Computed values

Q: What does r²SCAN give for the (100) surface of LaRhSi3 (I4mm)?
A: The dissociative adsorption barrier of gas-phase H2 (r2SCAN) is 0.00 eV, the r2SCAN H2* dissociation barrier is 0.13 eV, the r2SCAN TS energy for H2 dissociation relative to the gas-phase molecule and clean surface is -0.17 eV, the molecular H2 adsorption energy (DFT, r2SCAN) is -0.30 eV and the E_FS(H2 dissociation, adjacent fragments, r²SCAN) is -0.44 eV.

Q: What does r2SCAN+rVV10 give for the (001) surface of Rb2Yb5Si12 (P-4m2)?
A: The work function φ is 2.23 eV.

Task: estimate the RPBE result for the (210) ScPtZn surface (Pnma).
Answer: activation barrier E_a for dissociating gaseous H2 on the surface, calculated with the RPBE functional 0.35 eV, RPBE energy of the H2 dissociation transition state relative to the gas-phase molecule and clean surface 0.35 eV and dissociative chemisorption energy of H2 with fragments on neighbouring sites at the RPBE level -0.19 eV

Q: What does PET-MAD, on a structure that it relaxed and DFT didn't give for the (100) surface of CoBe (Pm-3m)?
A: The adsorption energy of atomic chlorine with the structure optimized and evaluated by a machine-learning potential is -2.15 eV, the energy of adsorption of OH from a machine-learning force field (MLFF) at the MLFF-relaxed geometry is -1.09 eV and the MLP-predicted E_ad of Cl minus that of OH on the MLP-relaxed structure is -1.05 eV.

Q: What does VASP (PBEsol with hybrid band edges) give for Si, doped with 10^18.78 cm⁻³ Ga, grown at 900 °C?
A: The log₁₀ of the valence-band hole concentration in cm⁻³ is 18.68, the log10 concentration at the solubility limit (at./cm³) is 19.47 and the dopant supersaturation is -0.292 eV.

Q: What does r²SCAN give for Cu2Hf5S12 (R-3m)?
A: The ΔH_f is -1.46 eV/atom.

Task: estimate the evGW0 result for LiCaH3 (Pm-3m).
Answer: calculated band gap E_g 3.50 eV

Q: What does r²SCAN give for the (221) SrPd3 surface (Pm-3m)?
A: The E_surf is 0.75 J/m2.

Q: What does r²SCAN give for the (010) Ag11Sb surface (Cmcm)?
A: The work function φ is 4.48 eV.

Q: What does optB86b-vdW give for the (001) TlPb2O2Br3 surface (C2/m)?
A: The IP is 6.70 eV.

Task: estimate the r²SCAN result for UZrSi (P4/nmm).
Answer: largest atomic magnetic moment 0.68 μB, μ_0M_s 0.15 T, absolute value of the spin polarization at E_F 5 % and energy of the lowest non-ferromagnetic order relative to the ferromagnetic state 7.9 meV per magnetic atom

Q: What does HSE06+D3 give for BiSbCl6 (P3)?
A: The atomic volume is 27.8 Å³ per atom.